First-principles data

[MACE-MPA-0 (machine-learned potential)] LaCoNiAs2 (space group I-4m2), -1% uniaxial strain along [001] (remark: without LO-TO splitting): highest phonon wavenumber at q = 0 (without LO–TO splitting) = 231 1/cm
[r2SCAN] K2MnCl4Br2 (space group I4/mmm), -1.2% biaxial strain in the (001) plane: highest spin moment of any atom = 3.058 μB, ΔE vs. the undeformed cell = 0.627 meV/atom, average in-plane normal stress (+ tensile, − compressive) = -0.317 GPa
[rVV10] ZnGa2GeO6 (space group P-3m1) (remark: without LO-TO splitting): highest phonon wavenumber at q = 0 (without LO–TO splitting) = 733 1/cm
[rVV10] HPbSeCl (space group C2/m): electron band mass = 0.83 m_0
[rVV10] Pb2SeBr2 (space group R-3m): theoretical min. direct gap = 1.284 eV
[PBEsol] Sn7C (space group P-43m, #215), +1.5% shear strain between [001] and [110] (remark: without LO-TO splitting): highest phonon wavenumber at q = 0 (without LO–TO splitting) = 437 1/cm
[LDA] Cd2Mg2S3Se (space group Pmm2), at 3 GPa: theoretical energy band gap = 1.71 eV
[vdW-DF-cx] Hf2TaSe4Te2 (space group P3m1, #156) (remark: doubtful: it includes the strain energy of another functional's geometry): ΔH_f = -0.99 eV atom⁻¹
[MACE-MPA-0 (machine-learned potential)] Ta2Nb3TiC6 (space group P3m1): Voigt–Reuss–Hill shear modulus = 195.2 GPa, E_VRH = 489.6 GPa, elastic stiffness coefficient c11 = 577.1 GPa, elastic stiffness coefficient c12 = 189.7 GPa, elastic stiffness coefficient c13 = 224.8 GPa, elastic stiffness coefficient c33 = 554.1 GPa
[AM05] NaAlSnTeSe3 (space group P1, #1): hole effective mass (harmonic mean over directions) = 1.609 m_0, energy of mixing ΔE_mix (reference states: NaAlSnSe4 and NaAlSnTe4, both in space group I-4) = 0.855 meV/atom
[HSE06] TiRh2Sn (space group Fmmm): volume = 15.3 Å^3/atom
[r2SCAN+D3(BJ)] In2S2Se (space group I41md, #109): volume = 30.2 Å^3/atom
[r2SCAN] NbCoGa2 (space group P4/mmm, #123), -2% uniaxial strain along [100]: c = 6.730 Å, calculated density = 8.725 g/cm³, average nearest-neighbor distance ⟨d_NN⟩ = 2.554 Å, minimum first-shell distance around Nb = 2.829 Å, maximum first-shell Nb–neighbour separation r_max = 2.905 Å, mean transverse strain ε_trans = 0.651 %
[SevenNet-0 (machine-learned potential)] WMoRuPt (space group Ama2): incompressibility = 284 GPa
[LDA] BaMg2Cu2 (space group I4/mmm): density of states within about 0.2 eV of the Fermi energy = 0.570 states/eV per atom
[r2SCAN] B2 NiMn (space group Pm-3m), +4.5% uniaxial strain along [001]: density of states within about 0.2 eV of the Fermi energy = 0.388 states/eV per atom, average electron speed at the Fermi level = 5.259 10⁵ m/s, spin polarization ratio near the Fermi energy = -19.93 %, highest spin moment of any atom = 3.832 μB, ΔE vs. the undeformed cell = 3.027 meV/atom, longitudinal stress in uniaxial tension (+) or compression (−) = 2.036 GPa
[MS2] RhMn (space group Pm-3m, #221), on the lattice of RhGa: magnetic moment per atom = 2.04 μB/atom
[TPSS] Y2ScGaN4 (space group R3m): theoretical energy band gap = 0.57 eV
[HSE06+BSE] Ba2ScTaO6 (space group I4/mmm, #139), on the lattice of Ba2YTaO6: binding energy of the lowest zero-momentum exciton = 0.483 eV, BSE refractive index at 589 nm = 2.273
[r2SCAN+SOC] BaSc2Ag3 (space group P4/mmm), on the lattice of BaY2Ag3: density of states within about 0.2 eV of the Fermi energy = 0.822 states/eV per atom
[r2SCAN+rVV10] CaSc2Te3 (space group P-3m1, #164): volume = 27.1 Å^3/atom
[r2SCAN] CrRh2 (space group P63/mmc): density of states within about 0.2 eV of the Fermi energy = 0.745 states/eV per atom
[DSH] Mg3CdHg2Te6 (space group C2/m, #12): theoretical min. direct gap = 2.010 eV
[PBEsol] HfPt5Al4 (space group P4/mmm, #123): volume = 15.0 Å^3/atom